[MACE-MPA-0+D3(BJ) (machine-learned potential)] Sn3PtS2Se6 (No. 10): lowest optical-branch frequency at the BZ center (negative for an imaginary mode) = 23.60 1/cm
[DFT (r2SCAN)] ScInAl2O6 (No. 8): lowest optical-branch frequency at the BZ center (negative for an imaginary mode) = 97.01 1/cm, mean high-frequency relative permittivity = 3.709, long-wavelength index of refraction (isotropic average) = 1.926
[PET-OMAD-S (machine-learned potential)] HgIn4As4S (No. 160): lowest optical-branch frequency at the BZ center (negative for an imaginary mode) = 21.66 1/cm
[DFT-PBEsol] ZrCdMg2 (P4/mmm): lowest optical-branch frequency at the BZ center (negative for an imaginary mode) = 118.1 1/cm
[MACE-MPA-0 (machine-learned potential)] CaScIrPt (No. 38) (remark: doubtful: it relaxed to a cell whose proportions differ from the given one's by over 8%): lowest optical-branch frequency at the BZ center (negative for an imaginary mode) = 67.59 1/cm
[hybrid DFT (HSE06)] MoAl5 (No. 155): lowest optical-branch frequency at the BZ center (negative for an imaginary mode) = 171.9 1/cm
[PET-OMAD-S (machine-learned potential)] Ca4N2HCl (No. 166): lowest optical-branch frequency at the BZ center (negative for an imaginary mode) = 72.01 1/cm
[DFT (r2SCAN)] CoNiAl2 (P4/mmm): lowest optical-branch frequency at the BZ center (negative for an imaginary mode) = 193.1 1/cm
[SevenNet-0 (machine-learned potential)] Cr4N3 (No. 139): lowest optical-branch frequency at the BZ center (negative for an imaginary mode) = 103.4 1/cm
[EAM (force field)] Fe2Pd3Ni (No. 12): lowest optical-branch frequency at the BZ center (negative for an imaginary mode) = 95.21 1/cm
[PET-OMat-S (machine-learned potential)] Cs3TaSeTe3 (No. 160): lowest optical-branch frequency at the BZ center (negative for an imaginary mode) = 24.09 1/cm
[PET-OMat-S (machine-learned potential)] Rh7Si (Fm-3m): lowest optical-branch frequency at the BZ center (negative for an imaginary mode) = 28.60 1/cm
[DFT-PBEsol] H8NC3Cl (No. 14), under uniaxial strain of +2.4% in the [010] direction, other dimensions fixed: lowest optical-branch frequency at the BZ center (negative for an imaginary mode) = 31.70 1/cm, mean high-frequency relative permittivity = 2.531, long-wavelength index of refraction (isotropic average) = 1.591
[DFT-PBEsol] Y2Zn2Cu (No. 12): lowest optical-branch frequency at the BZ center (negative for an imaginary mode) = 69.15 1/cm
[SevenNet-0 (machine-learned potential)] NiTiSb2O8 (No. 65): lowest optical-branch frequency at the BZ center (negative for an imaginary mode) = 124.9 1/cm
[MACE-MPA-0 (machine-learned potential)] CsBe4P3 (No. 123): lowest optical-branch frequency at the BZ center (negative for an imaginary mode) = 72.87 1/cm